First-principles data

bare α-Al2O3(0001), reaction AlCl3(py)2* + 3 H* (on O) → Al vacancy holding 3 H + AlCl3(py)2(g) (py = pyridine) at a top Al atom (originally bonded to 3 O), 1.37 nm² cell by HSE06-D3(BJ)//r²SCAN+rVV10 (remark: not checked against measurements; a state may be metastable; crowded by its periodic images) → E_des(etch product) 3.05 eV
amorphous SiO₂ with 4.1×10¹⁴ OH/cm², reaction O-H* + SiH3(NSi2H6) → O-SiH2(NSi2H6)* + H2, 1.45 nm² periodic slab model by r²SCAN+rVV10 (remark: one patch of a glass that a learned potential made; the slab has a lower form) → lower bound on the imaginary frequency of the transition state 815 1/cm
gas-phase dissociative electron attachment e⁻ + ScMe3 → ScMe2 + CH3⁻ by ωB97M-V//ωB97X-D3(BJ) (remark: not checked against measurements) → 0 K thermochemical threshold energy 2.88 eV
SiH2Cl2 adsorbed on Si/Ti-terminated Ti5Si3(0001) by detailed balance with unit sticking on rev-vdW-DF2 (remark: this method missed its lab check on binding energies; the program warned about an electronic state; some starts fell apart, so it may be short-lived) → log10 of the thermal desorption rate constant k_des in s⁻¹ at 200 °C -10.9, log10 of the thermal desorption rate constant k_des in s⁻¹ at 300 °C -6.0, log10 of the thermal desorption rate constant k_des in s⁻¹ at 400 °C -2.6